DFT results

compound	theory	binding energy E_b [meV Å⁻²]	interlayer distance d [Å]	potential step due to the interface dipole [eV]
BiOCl/SnSe2 van der Waals heterostructure	r2SCAN+rVV10	11.7	3.38	-0.0469
HfSe2 on WSe2	r2SCAN+rVV10	15.5	3.54	0.0463